Crystal  Space group  Method  Absolute value of eQV_zz/h at the copper nucleus [MHz]  Highest Cu NQR frequency [MHz]
Cu2K2NpTe4  C2/m, no. 12  r²SCAN+rVV10  6.23  3.42